shorted capacitor of tetragonal (P4mm) PbZr0.5Ti0.5O3 (001) between Ru(0001) electrodes, 11 cation planes thick, ending in PbO, ordered alloy, hcp Ru strained to fit the film, single domain, planes counted from the interface that the polarization points away from | r2SCAN+rVV10 (remark: not checked against measurements; an interface reacted) | density of states at the Fermi level in cation plane 7 0.00019 per eV per cation | density of states at the Fermi level in cation plane 8 0.00079 per eV per cation | density of states at the Fermi level in cation plane 9 0.0045 per eV per cation | density of states at the Fermi level in cation plane 10 0.023 per eV per cation | density of states at the Fermi level in cation plane 11 0.23 per eV per cation
short-circuited capacitor of tetragonal P4mm PbZr$_{0.5}$Ti$_{0.5}$O$_{3}$(001) with Co-terminated CoAl(001) electrodes, 17 cation planes thick, ending in (Zr,Ti)O2, ordered alloy, CsCl-type CoAl strained to fit the film, abrupt single-domain model, planes counted from the interface that the polarization points away from | r2SCAN+rVV10 (remark: not checked against measurements) | density of states at the Fermi level in cation plane 7 3.6e-06 per eV per cation | density of states at the Fermi level in cation plane 8 3e-07 per eV per cation | density of states at the Fermi level in cation plane 9 3.2e-07 per eV per cation | density of states at the Fermi level in cation plane 10 5.2e-07 per eV per cation | density of states at the Fermi level in cation plane 11 1.4e-06 per eV per cation | density of states at the Fermi level in cation plane 12 1.1e-05 per eV per cation
a shorted capacitor of polar (Pca21) Hf0.5Zr0.5O2 (001) between ZrN(001) electrodes, 8 cation planes thick, ordered alloy, rock-salt ZrN strained to fit the film, abrupt single-domain model, polarization counted from cubic fluorite, polarized from bottom to top, with one O moved from the film's outermost layer into the electrode at the top interface, one per 53 Å², neutral cell, planes counted from the interface that the polarization points away from | r2SCAN+rVV10 (remark: not checked against measurements) | density of states at the Fermi level in cation plane 7 0.023 per eV per cation | density of states at the Fermi level in cation plane 8 0.15 per eV per cation
shorted FeCAP made of (001)-oriented Pca21 Hf$_{0.5}$Zr$_{0.5}$O$_{2}$ and V(111) electrodes, 8 cation planes thick, ordered alloy, bcc V strained to fit the film, abrupt single-domain model, polarization counted from cubic fluorite, planes counted from the interface that the polarization points away from | r2SCAN+rVV10 (remark: not checked against measurements; an electrode reconstructed) | density of states at the Fermi level in cation plane 7 0.024 per eV per cation | density of states at the Fermi level in cation plane 8 0.24 per eV per cation
a shorted capacitor of polar (Pca21) Hf0.5Zr0.5O2 (001) between Au(111) electrodes, 8 cation planes thick, ordered alloy, fcc Au strained to fit the film, abrupt single-domain model, polarization counted from cubic fluorite, polarized from bottom to top, with one O moved from the film's outermost layer into the electrode at the top interface, one per 79 Å², neutral cell, planes counted from the interface that the polarization points away from | r2SCAN+rVV10 (remark: not checked against measurements; an electrode reconstructed; the defect may be spread over several sites) | density of states at the Fermi level in cation plane 7 0.0035 per eV per cation | density of states at the Fermi level in cation plane 8 0.051 per eV per cation
TiN/o-Hf$_{0.5}$Zr$_{0.5}$O$_{2}$/TiN stack in short circuit ((001)-oriented Pca2_1 film, Ti-terminated (111) electrodes), 8 cation planes thick, ordered alloy, rock-salt TiN strained to fit the film, abrupt single-domain model, polarization counted from cubic fluorite, with Ru in place of the metal of the electrode's first plane at its top interface, polarized away from the top interface, planes counted from the interface that the polarization points away from | r2SCAN+rVV10 (remark: not checked against measurements; the film became distorted at an interface) | density of states at the Fermi level in cation plane 7 0.047 per eV per cation | density of states at the Fermi level in cation plane 8 0.29 per eV per cation
w-Al$_{0.67}$Sc$_{0.33}$N(0001) capacitor (Pt(111) electrodes, shorted, V = 0), 8 cation planes thick, ordered alloy with zigzag chains of the rarer cation, fcc Pt strained to fit the film, abrupt single-domain model, with Ta in place of the metal of the electrode's first plane at its top interface, polarized away from the top interface, planes counted from the interface that the polarization points away from | r2SCAN+rVV10 (remark: not checked against measurements; an electrode reconstructed) | density of states at the Fermi level in cation plane 7 0.0098 per eV per cation | density of states at the Fermi level in cation plane 8 0.020 per eV per cation
(001)-oriented polar orthorhombic ZrO$_{2}$ film (space group Pca2_1) between two short-circuited RhAl(110) electrodes, 8 cation planes thick, CsCl-type RhAl strained to fit the film, abrupt single-domain model, polarization counted from cubic fluorite, polarized from bottom to top, with one O moved from the film's outermost layer into the electrode at the bottom interface, one per 80 Å², neutral cell, planes counted from the interface that the polarization points away from | r2SCAN+rVV10 (remark: not checked against measurements; the moved atom left the layer that it was put in) | density of states at the Fermi level in cation plane 7 0.0046 per eV per cation | density of states at the Fermi level in cation plane 8 0.081 per eV per cation
wurtzite-phase Ga$_{0.67}$Sc$_{0.33}$N (0001) layer between two grounded V-terminated VN (111) contacts, 8 cation planes thick, ordered alloy with zigzag chains of the rarer cation, rock-salt VN strained to fit the film, single domain, planes counted from the interface that the polarization points away from | r2SCAN+rVV10 (remark: not checked against measurements; an interface reacted) | density of states at the Fermi level in cation plane 7 0.099 per eV per cation | density of states at the Fermi level in cation plane 8 0.22 per eV per cation
shorted FeCAP made of (001)-oriented Pca21 Hf$_{0.5}$Zr$_{0.5}$O$_{2}$ and W(110) electrodes, 8 cation planes thick, ordered alloy, bcc W strained to fit the film, abrupt single-domain model, polarization counted from cubic fluorite, with Ru in place of the metal of the electrode's first plane at its top interface, polarized toward the top interface, planes counted from the interface that the polarization points away from | r2SCAN+rVV10 (remark: not checked against measurements; an electrode reconstructed) | density of states at the Fermi level in cation plane 7 0.0057 per eV per cation | density of states at the Fermi level in cation plane 8 0.11 per eV per cation
short-circuited capacitor of tetragonal P4mm KNbO$_{3}$(001) with Ni-terminated NiAl(001) electrodes, 16 cation planes thick, ending in NbO2 below and KO above, CsCl-type NiAl strained to fit the film, abrupt single-domain model, polarized toward the top interface, reached by spontaneous reversal from the opposite polarity, planes counted from the interface that the polarization points away from | r2SCAN+rVV10 (remark: not checked against measurements) | density of states at the Fermi level in cation plane 7 0.00061 per eV per cation | density of states at the Fermi level in cation plane 8 1.4e-05 per eV per cation | density of states at the Fermi level in cation plane 9 0.0010 per eV per cation | density of states at the Fermi level in cation plane 10 2.8e-05 per eV per cation | density of states at the Fermi level in cation plane 11 0.0024 per eV per cation | density of states at the Fermi level in cation plane 12 8.3e-05 per eV per cation
a shorted capacitor of wurtzite Al0.67Sc0.33N (0001) between Ti-ended TiN(111) electrodes, 8 cation planes thick, ordered alloy with zigzag chains of the rarer cation, rock-salt TiN strained to fit the film, single domain, with 1/3 O added for each outermost cation at its top interface, polarized away from the top interface, planes counted from the interface that the polarization points away from | r2SCAN+rVV10 (remark: not checked against measurements; the electrode is strained by up to 5.6%; an interface reacted) | density of states at the Fermi level in cation plane 7 0.0078 per eV per cation | density of states at the Fermi level in cation plane 8 0.027 per eV per cation
a shorted capacitor of tetragonal (P4mm) KNbO3 (001) between Au(001) electrodes, 16 cation planes thick, ending in NbO2 below and KO above, fcc Au strained to fit the film, abrupt single-domain model, polarized toward the top interface, reached by spontaneous reversal from the opposite polarity, planes counted from the interface that the polarization points away from | r2SCAN+rVV10 (remark: not checked against measurements) | density of states at the Fermi level in cation plane 7 1.2e-05 per eV per cation | density of states at the Fermi level in cation plane 8 5.9e-08 per eV per cation | density of states at the Fermi level in cation plane 9 7.1e-06 per eV per cation | density of states at the Fermi level in cation plane 10 3.5e-08 per eV per cation | density of states at the Fermi level in cation plane 11 8.3e-05 per eV per cation | density of states at the Fermi level in cation plane 12 4.4e-07 per eV per cation
a shorted capacitor of wurtzite Al0.75Y0.25N (0001) between Ni(111) electrodes, 8 cation planes thick, ordered alloy with zigzag chains of the rarer cation, fcc Ni strained to fit the film, abrupt single-domain model, planes counted from the interface that the polarization points away from | r2SCAN+rVV10 (remark: not checked against measurements) | density of states at the Fermi level in cation plane 7 0.0082 per eV per cation | density of states at the Fermi level in cation plane 8 0.029 per eV per cation